Simulation summary

Calculations on MoNb5 (Cmmm) with DFT (PBEsol) yield a DOS within ~0.4 eV of EF of 1.173 states/eV per atom.
Calculations on C6Mo3Si2Ti (P3m1) (under uniaxial strain of -1.5% in the [0001] direction) with DFT (PBEsol) yield a DOS within ~0.4 eV of EF of 0.433 states/eV per atom, an E(ε) − E(0) of 2.503 meV per atom and an applied uniaxial stress (σ > 0 for tension) of -4.617 GPa.
With r²SCAN+SOC, we obtain for LaMgY (I4mm) a DOS within ~0.4 eV of EF of 1.150 states/eV per atom and a ΔH_mix relative to MgLa2 (P4/mmm) and MgY2 (P4/mmm) of 1.129 meV per atom.
With HSE06 hybrid DFT, we obtain for Sr2ZnHg3Al4 (Amm2) a DOS within ~0.4 eV of EF of 0.288 states/eV per atom, a frequency of the highest optical mode at Γ in the computed cell of 267.6 1/cm and a ΔH_mix relative to SrZn2Al2 (I4/mmm) and SrHg2Al2 (I4/mmm) of -10.90 meV per atom.